First-principles data

Be2Pr2GeO7 [P-421m, tetragonal], (100) facet, 3.8-Å-thick slab
functional: HSE06
remark: not the ground state
maximum atom-resolved spin moment: 1.902 μ_B

Sc6ZnTe2 [P-62m, hexagonal]
functional: vdW-DF-cx
density of states within about 0.4 eV of the Fermi energy: 1.180 states/eV per atom

orthorhombic TiNiSi
functional: LDA
density of states within about 0.4 eV of the Fermi energy: 0.547 states/eV per atom

tetragonal perovskite monostrontium ruthenate [I4/mcm, tetragonal]
functional: r2SCAN+rVV10
density of states within about 0.4 eV of the Fermi energy: 0.298 states/eV per atom
spin polarisation in the vicinity of the Fermi level: -73.73 %
maximum atom-resolved spin moment: 1.442 μ_B
experimental value: SrRuO3 (perovskite, Pnma): ordered moment 1.4 μB (for Ru, neutron diffraction)

AgAuCl4 (silver tetrachloroaurate), neutral Cl-on-Au antisite in a sheet, 36-atom host supercell
functional: HSE06
electron affinity χ: 5.38 eV

Pt4Cd3Al [Fmmm]
functional: HSE06
volume: 16.4 Å3/atom

ordered Cd0.5Hg0.5Se0.5Te0.5 [P1, triclinic], Hg-site Cu (site 2 of 3), on 1 of 9 sublattice sites
functional: r2SCAN
lattice parameter a: 4.475 Å
cell parameter along the b axis: 8.955 Å
c-axis lattice parameter: 9.946 Å
doped-site bond distance d_avg, averaged over the 4 nearest neighbours: 2.476 Å
lattice volume change on a per-atom basis: -2.239 %

InGa4BAs6 [P-4m2, tetragonal]
functional: PBEsol
theoretical gap between the highest occupied and lowest unoccupied levels: 0.185 eV

Co2TeO3Cl2 [P21/m], sheet, 1 layer
functional: HISS
maximum atom-resolved spin moment: 2.692 μ_B

ScPt7 [Fm-3m, cubic]
functional: LDA
density of states within about 0.4 eV of the Fermi energy: 0.962 states/eV per atom

SiS2 (silicon(IV) sulfide) [P21/c, monoclinic], Si-site Cr, on 1 of 12 sublattice sites
functional: rVV10
total spin moment per cell: 2 μ_B
maximum atom-resolved spin moment: 1.770 μ_B

LaY3As4 [Cmmm], neutral La-on-Y antisite (site 1 of 2), 32-atom cell
functional: PBEsol
density of states within about 0.4 eV of the Fermi energy: 0.146 states/eV per atom

BiSb5SeTe8 [Cm, monoclinic]
functional: r2SCAN+D3(BJ)
hole effective mass (harmonic mean over directions): 0.184 m_0

NiPt [I41/amd, tetragonal], (001) facet, 9.5-Å-thick slab
functional: CHGNet 0.3.0 (machine-learned potential)
specific surface energy: 1.43 J m-2

FeAsTe [P21/c, monoclinic], (010) facet, 6.0-Å-thick slab
functional: HSEsol
ionisation energy: 5.74 eV

Ni8PdAuSn2 [P-1]
functional: PBEsol
volume: 12.7 Å3/atom

Sr2RuCuZn6 [C2/m]
functional: r2SCAN+SOC
theoretical bandgap energy: 0.00 eV

Nb4Co6GaGe [P-6m2, hexagonal]
functional: PET-OMat-S (machine-learned potential)
bulk modulus B: 189 GPa

ordered Y2Ga0.5Sc0.5N3 [C2/m, monoclinic]
functional: PET-MAD-S 1.6 (machine-learned potential)
remark: doubtful: the cell and its end members may not have kept one structure
mixing energy relative to Y5ScN6 and Ga5ScN6 in the C2/m structure: 73.88 meV atom⁻¹

ordered Ba0.5Sr0.5AlNbO5 [C2, monoclinic]
functional: PBEsol
mixing energy relative to SrAlNbO5 and BaAlNbO5 in the C2/c structure: -0.998 meV atom⁻¹

Ru2IrSi3 [P4/mmm, tetragonal]
functional: PET-OMat-S (machine-learned potential)
volume: 13.0 Å3/atom

SrMg3Cu [P21/m, monoclinic]
functional: HSE06
theoretical bandgap energy: 0.00 eV

ordered Nb2BSn0.5Ge0.5 [P-6m2, hexagonal], (11-20) facet, 8.2-Å-thick slab
functional: r2SCAN
theoretical bandgap energy: 0.00 eV

Fe3GaAl [R-3m, rhombohedral], (10-11) facet, 16.7-Å-thick slab
functional: PBEsol
specific surface energy: 2.08 J m-2

GaAl7As4Sb4 [R3m], neutral As vacancy (site 1 of 4), 48-atom cell
functional: LDA
theoretical gap between the highest occupied and lowest unoccupied levels: 0.000 eV

Ti2Ta4Nb [P-1, triclinic], (010) facet, 18.3-Å-thick slab
functional: vdW-DF3-opt2
work function φ: 4.27 eV

Ir2Co2NiAl5 [P2/m, monoclinic]
functional: PET-OMat-S (machine-learned potential)
ΔHf: -0.74 eV per atom

MnCoGe [Pnma], (001) surface, 3.5 Å film
functional: HSE06
magnetization M: 1.90 μ_B/atom

LaAgOSe [P4/nmm, tetragonal]
functional: LDA
bulk modulus B: 85 GPa

NbMnRuIr [F-43m, cubic], neutral Nb-on-Ru antisite, 32-atom host supercell
functional: r2SCAN
average outward movement of the atoms coordinating the defect site: 0.030 Å
maximum atomic displacement in the host lattice: 0.059 Å

In2SbBi [I-42d]
functional: HSE06
theoretical gap between the highest occupied and lowest unoccupied levels: 0.069 eV

HfSeH2 [R-3m, rhombohedral], two-dimensional crystal, layer count 3
functional: MACE-MPA-0+D3(BJ) (machine-learned potential)
cleaving energy: 0.70 J m-2